1. trigonal SnGeSi4 [P3m1]: DFT (PBE) ΔH_f 0.12 eV atom⁻¹
2. IrCoNiSi6 [Imm2]: PET-OMat-S (machine-learned potential) ΔH_f -0.44 eV atom⁻¹
3. tetragonal TiTa2Nb2Ru5 [P4/mmm]: rSCAN (remark: doubtful: it includes the strain energy of another functional's geometry) ΔH_f -0.41 eV atom⁻¹
4. orthorhombic GeTi2O6 [C222]: r2SCAN meta-GGA (remark: doubtful: it includes the strain energy of another functional's geometry) ΔH_f -2.70 eV atom⁻¹
5. WTaO4 [P-6m2]: r2SCAN meta-GGA (remark: doubtful: it includes the strain energy of another functional's geometry) ΔH_f -2.23 eV atom⁻¹
6. hexagonal KAu5 [P6/mmm]: SCAN ΔH_f -0.28 eV atom⁻¹
7. orthorhombic Sr2HfZrO6 [Amm2]: DFT (PBE) (remark: doubtful: it includes the strain energy of another functional's geometry) ΔH_f -3.33 eV atom⁻¹
8. hexagonal Na6CSe [P-6m2]: r2SCAN meta-GGA (remark: doubtful: it includes the strain energy of another functional's geometry) ΔH_f 0.04 eV atom⁻¹